DFT results

- Fe5B6 (space group Cmmm): r2SCAN magnetic moment 0.83 μ_B/atom
- GaAlTe3 (space group Cc, #9): r²SCAN+rVV10 magnetic moment 0.00 μ_B/atom
- Ti5CN4 (space group R-3m, #166): r2SCAN cell volume per atom 9.6 A^3/atom
- GeAs2Se4 (space group R-3m): the study of doping limits (r²SCAN+rVV10, against HSE06's band edges) n-type Fermi-level limit below E_C 0.95 eV, p-type doping limit above the VBM 0.28 eV
- 6H-BaFeO3 (space group P63/mmc), (10-13) surface: r2SCAN surface formation energy 1.03 J m-2
- Mg4Zn12TeS15 (32-51) surface (space group R3m, #160): r2SCAN (remark: perhaps lowered by a distortion) surface formation energy 0.73 J m-2
- Fe3Co4Si (space group I4/mmm, #139): r2SCAN RMS Fermi velocity v_F,rms 8.04 10⁵ m/s, plasma frequency along the a axis 5.76 eV, ω_p (E ∥ b) 5.76 eV, c-axis plasma energy ħω_p 5.55 eV
- Sc2InTe (10-10) surface (space group P63/mmc, #194): r2SCAN (remark: on (10−10), with the saddle 0.15 eV below the gas) dissociative adsorption barrier of gas-phase NH3 (r2SCAN) 0.00 eV
- CuGaGeS4 (space group I-4, #82), V_S^× center, at the S-rich extreme: r2SCAN defect formation energy 2.19 eV
- Sc2MgGa2 (100) surface (space group P4/mbm, #127): r2SCAN surface formation energy 1.44 J m-2
- Cr8HfMo7F48 (space group R-3): r²SCAN+U shear modulus of elasticity 28 GPa, elastic modulus 64 GPa
- Y2BiO (space group P4/nmm, #129): r²SCAN+rVV10 computed VBM–CBM gap 0.00 eV
- SrCr10O15 (space group Cmce, #64): r²SCAN+U bulk modulus B_0 174 GPa
- Tl2Cu2ZrTe4 (001) surface (space group C2/m, #12): r²SCAN+rVV10 surface formation energy 0.27 J m-2
- Rb4Zn3F10 (space group I4/mmm, #139): r²SCAN+rVV10 magnetic moment 0.00 μ_B/atom
- CdNiSnO4 (space group Imma, #74): r2SCAN cell volume per atom 12.5 A^3/atom
- BaPtSi (space group P213, #198): r²SCAN+rVV10 magnetic moment 0.00 μ_B/atom
- NdZnSbO (space group P4/nmm), start: r²SCAN: G0W0@r²SCAN (remark: 4f levels left out) minimum direct G0W0 band gap (r2SCAN starting point) 0.94 eV, offset of the smallest direct gap above the band gap in G0W0 starting from r2SCAN 0.03 eV
- Rb2TcBr4Cl2 (space group I4/mmm, #139): r²SCAN+rVV10 shear modulus of elasticity 10 GPa, elastic modulus 25 GPa
- TaRuPd2 (space group P4/mmm, #123): r2SCAN E_form -0.35 eV/atom
- Chevrel phase InMo6Se8 (11-20) surface: r2SCAN work function 5.33 eV
- Rb3TlO3 (001) surface (space group P21/c, #14): r2SCAN surface formation energy 0.31 J m-2
- V2AlS (space group P63/mmc), no spin: r2SCAN E_form -0.43 eV/atom
- Mg2SnGeP4 (space group I-4, #82), Co_Sn center: the study of a defect (r²SCAN, against HSE06's band edges) mid-gap defect formation energy in the most favourable chemical-potential limit 2.93 eV, E_form (lowest-energy defect site, midgap E_F, growth conditions favouring the defect) 2.93 eV